HISS gives an interface-adjacent H interstitial in the Al2O3/In0.5Ga0.5As(110) heterostructure (6.0 Å into the amorphous Al2O3 from interface 2, the lower (110) face of In0.5Ga0.5As against Al2O3, bonded to 1 O at charge +1, bonded to 2 Al at charge -1) (remark: one site in one model; includes a wider rearrangement of the stack; its depth differs with its charge; the same calculation in HSE06 missed its lab check) a transition level above valence band of In0.5Ga0.5As (+1/-1) of 0.30 eV.